Calculated properties

With r²SCAN, we obtain for Sr2AgGe3 (Fmmm) a real dielectric function ε1(633 nm) of 12 and an ε2 at 633 nm of 16. With r²SCAN, we obtain for FeCoRh6 (P4/mmm) a real dielectric function ε1(633 nm) of -23 and an ε2 at 633 nm of 36. With r²SCAN, we obtain for CsCl-type SrCd a real dielectric function ε1(633 nm) of -6.1 and an ε2 at 633 nm of 12. Calculations on MgMnCu4Ga2 (P4/mmm) with r²SCAN yield a real dielectric function ε1(633 nm) of -2.6 and an ε2 at 633 nm of 16.